Computed values

scandium trialuminide (Al3Sc) (Pm-3m), L12 structure, in shear on (111) along [11-2], other stresses relaxed
functional: r2SCAN
distance between the Al-Sc neighbours that the load stretches most (at 0% shear strain): 2.887 Å
distance between the Al-Sc neighbours that the load stretches most (at 1.4% shear strain): 2.906 Å
distance between the Al-Sc neighbours that the load stretches most (at 3.5% shear strain): 2.937 Å
distance between the Al-Sc neighbours that the load stretches most (at 7% shear strain): 2.992 Å
distance between the Al-Sc neighbours that the load stretches most (at 10.5% shear strain): 3.054 Å
distance between the Al-Sc neighbours that the load stretches most (at 14% shear strain): 3.125 Å